Computed values

crystal & space group & theory & remark & formation energy from the elements [eV per atom] \\
\hline
trigonal TaNbC$_{2}$ & P-3m1, No. 164 & LDA & doubtful: it includes the strain energy of another functional's geometry & -0.28 \\
ZnSiN2 & P3m1 & PBE+D3(BJ) & - & -0.58 \\